r2SCAN+rVV10 gives a neutral sulfur self-interstitial in F2 Nb1 S2 (P-1, No. 2) (30-atom simulation cell, with respect to the elemental phases) a formation energy E_f of 1.77 eV.

LDA predicts that a neutral F interstitial in GaB2As2Sb (Cm) (30-atom cell, from the pure elements) (remark: doubtful: it includes the strain energy of another functional's geometry) has a formation energy E_f of -2.53 eV.

HSE06 predicts that a neutral indium antisite on the nitrogen site in In2 Mg6 N1 (Fm-3m, No. 225) (72-atom simulation cell, with respect to the elemental phases) (remark: doubtful: it includes the strain energy of another functional's geometry) has a formation energy E_f of 3.40 eV.

SevenNet-0 (machine-learned potential) predicts that a neutral tungsten vacancy (site 1 of 2) in B4 Cr2 V1 W3 (C2, No. 5) (30-atom simulation cell, with respect to the elemental phases) has a formation energy E_f of 2.22 eV.

r2SCAN predicts that a neutral nitrogen vacancy (site 1 of 3) in Hf1 N6 Zr5 (P-6m2, No. 187) (48-atom simulation cell, with respect to the elemental phases) has a formation energy E_f of 3.69 eV.

PBEsol gives a neutral zinc antisite on the gallium site in Au1 Ga1 Ti1 Zn1 (Pmmm, No. 47) (32-atom simulation cell, with respect to the elemental phases) a formation energy E_f of 0.55 eV.

r2SCAN predicts that a neutral Al interstitial in Pt2NiAl3 (R3m) (24-atom cell, from the pure elements) (remark: doubtful: a reported test of magnetic order or of stability may not show what is said of it) has a formation energy E_f of -2.68 eV.

MACE-MPA-0 (machine-learned potential) gives a neutral gold antisite on the arsenic site in As1 Au1 Sr1 (P-6m2, No. 187) (24-atom simulation cell, with respect to the elemental phases) a formation energy E_f of 1.05 eV.

PET-OMat-S (machine-learned potential) predicts that a neutral gallium vacancy (5-fold site) in Al4 Ba2 Cu1 Ga3 (P-4m2, No. 115) (30-atom simulation cell, with respect to the elemental phases) has a formation energy E_f of 1.52 eV.

r2SCAN gives a neutral As vacancy (site 3 of 3) in Ga7AlN5As3 (Cm) (32-atom cell, from the pure elements) (remark: doubtful) a formation energy E_f of -0.13 eV.

HSE06 gives a neutral interstitial carbon atom in Ni2 W1 (P6/mmm, No. 191) (Ni-rich environment, 36 atoms per supercell) (remark: doubtful: it includes the strain energy of another functional's geometry) a formation energy E_f of 0.03 eV.

optB88-vdW gives a neutral interstitial hydrogen atom in Br1 Cd1 Sb1 Sr1 (R-3m, No. 166) (32-atom simulation cell, with respect to the elemental phases) (remark: doubtful: it includes the strain energy of another functional's geometry) a formation energy E_f of 1.10 eV.

r2SCAN+SOC gives a neutral Sc vacancy (next to 8 Au and 6 In) in Sc2Au3In (P-3m1) (36-atom cell, from the pure elements) (remark: doubtful: it includes the strain energy of another functional's geometry) a formation energy E_f of 2.65 eV.

r2SCAN gives a neutral indium vacancy (site 8 of 8) in As1 In8 N7 (Pm, No. 6) (32-atom simulation cell, with respect to the elemental phases) a formation energy E_f of 1.41 eV.

r2SCAN predicts that a neutral bismuth antisite on the gold site in Au1 Bi2 Pd3 Sb6 (R-3, No. 148) (48-atom simulation cell, with respect to the elemental phases) has a formation energy E_f of 0.90 eV.

PET-OMAD-S (machine-learned potential) gives a neutral yttrium self-interstitial in Sb6 Y5 Zr1 (C2/m, No. 12) (36-atom simulation cell, with respect to the elemental phases) a formation energy E_f of 2.85 eV.